Simulation summary

Al$_2$NiZr (Pnma) was studied in r2SCAN, where its mean Bader basin volume (Zr) equals 15.5 Å³, its mean Bader basin volume (Ni) equals 24.5 Å³ and its mean Bader basin volume (Al) equals 11.4 Å³.
Within r2SCAN, Co$_2$GaZr$_6$ (Immm) is found to have a volume of 19.6 Å³/atom.
KBaBiO4 (I4mm) was studied in r2SCAN, where its electron density of states mass equals 0.71 m_e, its effective density of conduction states at 300 K equals 1.5e+19 per cm³, its distance to the next conduction band equals 4.05 eV, its hole mass equals 4.1 m_e, its hole density of states mass equals 8.1 m_e and its effective density of valence states at 300 K equals 5.8e+20 per cm³.
Within r2SCAN, Al$_2$GaPd$_8$ (Immm) is found to have a permittivity at 633 nm (ε1) of -7.2 and a permittivity at 633 nm (ε2) of 20.
BaSe$_4$SiSn (P2$_1$/m) was studied in r2SCAN+rVV10, where its electron density of states mass equals 0.61 m_e, its effective density of conduction states at 300 K equals 1.2e+19 per cm³, its distance to the next conduction band equals 0.29 eV, its hole mass equals 1.5 m_e, its hole density of states mass equals 4.0 m_e and its effective density of valence states at 300 K equals 2e+20 per cm³.
Within r2SCAN, Ni2Al2Si (P-3m1) is found to have a reflectance (450 nm) of 45 %, a reflectance (550 nm) of 46 %, a reflectance (633 nm) of 45 % and a reflectance (650 nm) of 45 %.
Au$_4$InPd$_3$ (Immm) was studied in r2SCAN, where its mean Bader basin volume (Pd) equals 16.1 Å³, its mean Bader basin volume (Au) equals 17.8 Å³ and its mean Bader basin volume (In) equals 14.6 Å³.
Within r2SCAN, HfPt$_6$Sn (P4/mmm) is found to have a plasma frequency of 1.93 eV, a rms Fermi velocity of 3.08 ×10⁵ m/s, a resistivity times mean free path of 44.5 ×10⁻¹⁶ Ω m², a lowest plasma frequency of 1.81 eV, a highest plasma frequency of 1.98 eV and a resistivity times mean free path along best axis of 42.6 ×10⁻¹⁶ Ω m².
Within r2SCAN, Ni$_4$Ti$_3$Zn$_2$ (P-3m1) is found to have an interband ε2 (3 eV) of 19 and an interband ε2 (5 eV) of 7.5.
AuHg$_2$In$_3$Li$_3$ (P-62m) was studied in r2SCAN, where its states at the Fermi level equals 0.37 per eV per atom.
Within r2SCAN, AlNi$_2$Ti$_3$ (Pmc2$_1$) is found to have a states at the Fermi level per eV per atom of its element (Ti 3d) of 0.82, a states at the Fermi level per eV per atom of its element (Ni 3d) of 0.26 and a states at the Fermi level per eV per atom of its element (Al 3p) of 0.16.
Within r2SCAN, Sb-121 Mossbauer data on AcK$_3$O$_6$Sb$_2$ (P-3m1) is found to have an isomer shift against InSb (Sb) of 0.52 mm/s, a quadrupole coupling (Sb) of 13.95 mm/s, a field gradient Vzz (Sb) of -31.8 ×10²¹ V/m² and a field gradient's asymmetry (Sb) of 0.00.